| Compound | Symmetry | Case | Theory | DOS within ~0.4 eV of EF [states/eV per atom] | Strain energy Es [meV atom⁻¹] | Mean biaxial stress (tension positive) [GPa] |
|---|---|---|---|---|---|---|
| Zr2HfN3 | P2/m, #10 | (001) in-plane biaxial strain of +1.5% | PBE | 0.332 | 7.217 | 6.243 |